Computed values

r2SCAN+rVV10 on rescaled rev-vdW-DF2 geometries predicts that Ta occupying a single Si vacancy 3.1 Å below the δ-Ni₂Si(100) surface with Ni termination (crystal axes b, a, c in order of increasing length) (remark: the same calculation in rev-vdW-DF2 missed its lab check on pure metals; the clean slab may be magnetic) has a substitution energy (Ta taken from solid Ta, Si returned to solid Si) of 1.75 eV.

RPBE on rescaled rev-vdW-DF2 geometries predicts that Ru substituting for one Cu atom in the first layer of the Cu(100) surface (remark: the same calculation in rev-vdW-DF2 missed its lab check on pure metals) has a substitution energy (Ru taken from solid Ru, Cu returned to solid Cu) of 1.72 eV and a segregation energy (from the like site 5.4 Å deep, negative if this site is favored) of 0.79 eV.

RPBE on rescaled rev-vdW-DF2 geometries gives B_Mo in Mo(110) (site depth 4.4 Å) (remark: the same calculation in rev-vdW-DF2 missed its lab check on pure metals) a substitution energy (B taken from gaseous BH3 minus 3/2 H2, Mo returned to solid Mo) of 1.05 eV.

r2SCAN+rVV10 on rescaled rev-vdW-DF2 geometries gives Zn_Ni in NiSi(010) (Ni/Si-terminated, site depth 5.0 Å) (crystal axes b, a, c in order of increasing length) (remark: the same calculation in rev-vdW-DF2 missed its lab check on pure metals) a substitution energy (Zn taken from solid Zn, Ni returned to ferromagnetic solid Ni) of 2.13 eV.